Calculated properties

cubic Li-Ta-Ir-In compound LiTaIrIn [F-43m, cubic] was studied in MVS, where its calculated smallest valence-to-conduction band gap at the same k-point equals 1.724 eV.